Task: estimate the r²SCAN result for an In atom (bonded to 6 O; to 5 O without the defect; 2.65 Å from the defect) at interstitial H (charge -1; as a hydroxyl; nearest metals In at 2.5 Å, Ga at 2.6 Å, In at 2.6 Å, In at 2.7 Å and In at 3.3 Å) in amorphous indium gallium oxide with an atomic In:Ga ratio of 2:1 (remark: not checked against measurements; a learned potential made the glass; metals trap two of the electrons, and in HSE06 such forms are almost never as stable as charge +1; without the cell's charged background, about 0.2 eV higher per unit of positive charge; with the core hole its sign may differ).
Answer: initial-state In 1s binding-energy shift (relative to its element's mean in the defect-free film) -0.17 eV and initial-state In 1s binding-energy shift (relative to the same atom without the defect) -0.33 eV

Task: estimate the harmonic transition-state theory on optB88-vdW//rev-vdW-DF2 result for the elementary step Si3H8* → SiH3SiHSiH3* + H* on RuSi(110) (CsCl structure, Ru/Si termination) precovered with 7.2 Cl nm⁻² (simulation cell of 0.97 nm² in the surface plane) (remark: the same calculation in rev-vdW-DF2 missed its lab check on clean surfaces' barriers; the barrier may be too high, as the path starts above the reactants' lowest state; the surface itself rearranges; any barrier to entering the layer is left out).
Answer: log10 of the reaction probability per collision from the gas (300 °C, if the layer doesn't block it) 0.0

Q: What does LAK on r²SCAN geometries give for an O atom (bonded to 1 In and 2 Ga; 3.16 Å from the defect) at an O vacancy holding one H (charge +1; as H on metal; the missing O was bonded to 1 In, 1 Ga and 1 Zn; nearest metals Ga at 1.9 Å, In at 2.1 Å, Zn at 2.2 Å, Ga at 3.5 Å and Zn at 3.6 Å) in amorphous phase of In-Ga-Zn-O with 1:4:1 cation stoichiometry (remark: such values missed their lab check; a learned potential made the glass)?
A: The quadrupole coupling C_Q of ¹⁷O is 4.41 MHz.

Task: estimate the harmonic transition-state theory on RPBE//rev-vdW-DF2 result for the loss of one H atom from adsorbed Si2H6 to the Mo(321) surface, leaving SiH3SiH2* and H*, at a chlorine precoverage of 7.2 atoms per nm² (simulation cell of 1.11 nm² in the surface plane) (remark: the layer rearranges into a higher form than its reference, and a lower one may exist; an adsorbed state may be short-lived; it may split as it lands; the reactant is unbound in this method, so this means little).
Answer: log10 of the forward rate constant in s⁻¹ (200 °C) 12.8, log10 of the forward rate constant in s⁻¹ (300 °C) 12.8 and log10 of the forward rate constant in s⁻¹ (400 °C) 12.9

Q: What does r²SCAN ΔSCF on r²SCAN+rVV10 geometries give for a C atom (in a molecule with no bond to the surface; bonded to 2 H, C and Ru; one of 2 alike) of intact adsorbed tricarbonyl(2,3-dimethylbutadiene)ruthenium on amorphous Al2O3 with 7.2 OH groups/nm² (θ = 0.90 nm⁻²) (remark: not checked against measurements; one small patch, and a learned potential made the glass; the surface is metastable, as it has a lower form)?
A: The core-level C 1s binding-energy shift (relative to C bonded to 2 H, C and Ru in gaseous Ru(dmbd)(CO)3) is -0.46 eV, the initial-state part of the C 1s shift (relative to C bonded to 2 H, C and Ru in gaseous Ru(dmbd)(CO)3) is 0.31 eV and the final-state (screening) part of the C 1s shift (relative to C bonded to 2 H, C and Ru in gaseous Ru(dmbd)(CO)3) is -0.77 eV.

Q: What does r²SCAN+rVV10 with HSE06 band edges give for Pt substituting for Al (PtAl) in ordered In0.75Al0.25As [No. 215] (ordered alloy) (remark: a lower state may be missing)?
A: The zero phonon line (electron capture at charge +1) is 0.63 eV, the relaxation energy (electron capture at charge +1) is 0.09 eV and the emission width at 300 K (electron capture at charge +1) is 0.16 eV.

Q: What does r²SCAN give for a Zn atom (bonded to 4 O; 3.81 Å from the defect) at an O vacancy (charge 0; the missing O was bonded to 4 Zn; nearest metals Zn at 1.4 Å, Zn at 1.6 Å, Zn at 1.7 Å, Zn at 2.3 Å and Zn at 3.1 Å) in amorphous indium zinc oxide with an atomic In:Zn ratio of 1:2 (remark: such values missed their lab check; a learned potential made the glass)?
A: The quadrupole coupling C_Q of ⁶⁷Zn is 12.5 MHz and the field-gradient asymmetry η is 0.82.

Task: estimate the PBEsol ΔSCF on HSE06 geometries result for an O atom (bonded to 1 Si at 1.67 Å and 2 Hf at 2.11 to 2.30 Å; 5.2 Å from the defect's centre; 3.2 Å into the amorphous HfSiO4 from the interface) at an O vacancy (charge +2; 2.8 Å into the amorphous HfSiO4 from the interface) in a stack of HfSiO4 film on the Si(001) substrate (remark: atoms' shifts narrowly missed their lab check; one small model of the interface; a final state kept from drawing electrons into an empty level).
Answer: core-level O 1s binding-energy shift (relative to the mean line inside the amorphous HfSiO4 without the defect) 0.92 eV, initial-state part of the O 1s shift (relative to the mean line inside the amorphous HfSiO4 without the defect) 1.16 eV and final-state (screening) part of the O 1s shift (relative to the mean line inside the amorphous HfSiO4 without the defect) -0.24 eV

Task: estimate the RPBE on r²SCAN geometries result for a substitutional Ti impurity (TiHf) in Hf [No. 194] (remark: not checked against measurements).
Answer: solution energy (against bulk Ti) 0.14 eV

Q: What does r²SCAN on HSE06 geometries give for the W-Y pair (WHf–YHf) in baddeleyite-type HfO2 (charge -1, spin 1, about C1 symmetry, nucleus: W with 7 O at 1.99 to 2.19 Å, part of the defect and with the most spin)?
A: The net spin on the atom (in its Voronoi cell) is 1.458 electrons.

Task: estimate the r²SCAN+rVV10 result for the band of the C-H stretch of CH bonded to three Si (one mode per cell) at the reacting site after the step AsH3(g) → AsH2* + H* (at the two atoms of one dimer (bare Si and bare C)) on Si(001)-2×1 surface without adsorbates (lateral cell size 2.4 nm²) (remark: the product may have lower forms).
Answer: harmonic wavenumber 3005 cm-1, anharmonic wavenumber (Morse estimate) 2871 cm-1 and harmonic wavenumber with D in place of H 2206 cm-1

Q: What does PBEsol on HSE06 geometries give for the Na-vacancy pair (NaZn–VO) in B4 ZnO (charge 0, spin 1/2, about Cs symmetry, nucleus: Na with 3 O at 2.16 to 2.18 Å, part of the defect, 3.27 Å from the atom with the most spin) (remark: this charge is never the stable one; the isotropic part lacks core polarization)?
A: The isotropic ²³Na hyperfine coupling a is 36.6 MHz and the axial ²³Na hyperfine coupling b (A∥ = a + 2b) is 3.96 MHz.